r2SCAN+U gives a (001) slab of Ni3Mo2O8(SeO3) (P-1, #2) (outermost layer O, subsurface 2 O) a Δz of surface O (positive away from the slab center) of 0.02 angstrom.

r2SCAN meta-GGA predicts that Ge on Si's site next to interstitial H in 4H-SiC (P63mc) has a metastable (+/0) defect level above the top of the valence band of 1.91 eV and a metastable acceptor ionization energy (0/-) of 0.83 eV.

r2SCAN meta-GGA gives the (110) surface of Ba4Cu3Ge20 (Pm-3n) (ending in Ge over 2 Ge) a WF of 4.48 eV.

r2SCAN meta-GGA gives a randomly substituted solid solution of Cu2ZnSiSe2.5S1.5 (Pmn21, #31) a ΔH_f of -0.55 eV per atom.

r2SCAN meta-GGA gives a defect pair of B on a lattice site and Se on a lattice site in Si a ΔE relative to the closest pair (lowest found, q = +1, d = 3.85 Å) of -0.01 eV, a ΔE relative to the closest pair (lowest found, q = +1, d = 4.52 Å) of 0.13 eV and a ΔE relative to the closest pair (lowest found, q = +1, d = 5.45 Å) of 0.20 eV.

r2SCAN meta-GGA gives EuNi5As3(010) (Cmcm, #63) (outermost layer a half-occupied layer of Ni, subsurface 2 Ni and 3 As) a Δz of surface Ni (positive away from the slab center) of -0.31 angstrom.

r2SCAN meta-GGA gives SrRhGe3(101) (I4mm, #107) (outermost layer Sr, subsurface Ge and Rh) a WF of 2.19 eV.

r2SCAN+rVV10 gives AgHg2InSe4(001) (I-42m, #121) (outermost layer a half-occupied layer of Hg, subsurface 2 Se) a half the trace of the surface stress tensor (tensile positive) of 0.3 N/m.

r2SCAN meta-GGA gives a random alloy of Hf3GeSi (P4/mbm) an average volume per atom of 18.3 Å^3/atom.

r2SCAN with HSE06 band edges predicts that Te on the As site in PtSi3As2 (P1, #1) (1a site (0.44, 0.69, 0.31), most favorable growth conditions for the defect) (remark: further charges may be stable) has a defect formation energy at mid-gap of 0.80 eV.

r2SCAN meta-GGA gives Ba2MgIn6(10-10) (P-3m1, #164) (outermost layer In, subsurface Ba) a WF of 2.91 eV.

r2SCAN meta-GGA predicts that LiIO3(110) (Pna21, #33) (outermost layer O, subsurface I and O, from the bulk band edges) has a valence band maximum below the vacuum level of 6.04 eV.

HSE06 hybrid DFT predicts that a randomly substituted solid solution of Ca4Ir0.25Pt0.75O6 (R-3c, #167) has a calculated band gap of 1.64 eV.

r2SCAN with HSE06 band edges predicts that the As vacancy in ZnSiAsP (Cc, #9) (growth conditions giving the lowest defect formation energy) has a defect formation energy at mid-gap of 2.59 eV.

HSE06 hybrid DFT predicts that a (001) slab of Fe2O2(TeO3) (P21/c, #14) (outermost layer O, subsurface O and Fe, from the bulk band edges) has a CBM depth below vacuum of 4.44 eV.

HSE06 hybrid DFT gives Al on Si's site next to P on Si's site in HfSiO4 (I41/amd) (remark: Al_Si–P_Si(-4) has rearranged away from the named sites; some electrons of Al_Si–P_Si(-4) may be the host's own) a μ_spin(q = -4) of 0 μ_B.

r2SCAN meta-GGA predicts that the (10-11) surface of Pd25Ge9 (P-3) (ending in 2 Pd (out of 3 Pd) over Pd and, on the other side, ending in Pd (out of 3 Pd) over Pd) has an avg. surface energy γ_s of 1.46 J m⁻² and a mean direction-averaged surface stress (tensile positive) of 1.8 N/m.

DD-RSH-CAM gives Y vacancy in YScO2Se (P21/m) a (-/3-) defect level above the top of the valence band of 1.25 eV and a (-/3-) defect level below the bottom of the conduction band of 2.58 eV.

HSE06 hybrid DFT gives Ti on Ta's site in AgTaS3 (Cmcm) an acceptor ionization energy (0/-) of 0.02 eV and a (0/-) defect level below the bottom of the conduction band of 0.36 eV.

HSE06 hybrid DFT gives a randomly substituted solid solution of Ga1.917Ag0.083O3 (C2/m, #12) a calculated band gap of 2.18 eV.

r2SCAN meta-GGA gives TaFeRu2(100) (Fm-3m, #225) (outermost layer 2 Ru, subsurface TaFe) a WF of 4.08 eV.

r2SCAN meta-GGA predicts that LaScPt2Si2(10-10) (P-3m1, #164) (outermost layer PtSi, subsurface PtSi) has a WF of 4.75 eV.

HSE06 hybrid DFT predicts that Cl_i migration in AlN (1+ charge state) has a barrier to long-range migration in three dimensions of 1.54 eV.

r2SCAN+rVV10 with HSE06 band edges gives Nb on the Mo site in ordered MoSe1.5S0.5 (P3m1, #156) (on the 1a site, fractional coordinates 0, 0, 0) an acceptor ionization energy (0/-) of 0.09 eV and a (0/-) defect level below the bottom of the conduction band of 1.13 eV.